First-principles data

Q: What does r²SCAN give for the (20-23) facet of Cu2HfGa (space group No. 194) (remark: perhaps lowered by a distortion)?
A: The surface energy is 2.03 J/m².

Task: estimate the r²SCAN result for the (110) facet of bixbyite-type Ta2N3.
Answer: surface energy 1.25 J/m²